Calculated properties

tantalum tungsten molybdenum phosphide (TaW2MoP4) (space group Pmm2, #25) / DFT-PBE / formation enthalpy: -0.61 eV/atom
cesium rubidium tin iodide (CsRbSnI6) (space group F-43m, #216) / DFT (LDA) / formation enthalpy: -1.53 eV/atom
MoWS4 (space group C2/m), sheet, 1 layer / DFT (r2SCAN) (remark: doubtful: it includes the strain energy of another functional's geometry) / formation enthalpy: -0.96 eV/atom
NiAl intermetallic (space group C2/m, #12) / DFT-PBEsol / formation enthalpy: -0.45 eV/atom [lab value: NiAl (β, Pm-3m): formation enthalpy -118.5 kJ/mol, or -0.6141 eV/atom]
indium gallium aluminum antimonide (InGa4AlSb6) (space group Pm, #6) / DFT (LDA) / formation enthalpy: -0.10 eV/atom
YSc2In3N6 (space group C2/m) / SevenNet-l3i5+D3(BJ) (machine-learned potential) / formation enthalpy: -0.94 eV/atom
P2S3 (space group P-1, #2) / PBE+D3(BJ) / formation enthalpy: -0.22 eV/atom [lab value: P2S3 (phase not stated): formation enthalpy -19.2 kcal/mol (298 K)]
Ni2SiGe (space group Pmc2_1, #26) / DFT (r2SCAN) (remark: doubtful: it includes the strain energy of another functional's geometry) / formation enthalpy: -0.35 eV/atom